Simulation summary

Q: What does r2SCAN+rVV10 + spin-orbit coupling give for free-standing monolayer 2H-MoSe2 (remark: such values missed their lab check)?
A: The E_VBM − E_vac is -5.48 eV.